Simulation summary

| compound | case | functional | remark | result |
|---|---|---|---|---|
| clean monoclinic HfO2(-111) surface | Cl atom (in Cl3Zr; bonded to Zr, and to Hf of the surface; one of 2 alike) of the adsorbed product of the step ZrCl4 → ZrCl3* + Cl*, coverage = 0.76/nm2 | PBEsol ΔSCF on r2SCAN+rVV10 geometries | not checked against measurements; the product may have lower forms | Cl 2p3/2 BE shift (reference: Cl attached to Zr in ZrCl4 vapor) -1.55 eV |
| single H atom with free-standing divacancy-containing graphene | in its deepest site | rev-vdW-DF2 on r2SCAN+rVV10 geometries | bonds of the sheet break open | total m_spin 1 Bohr magnetons |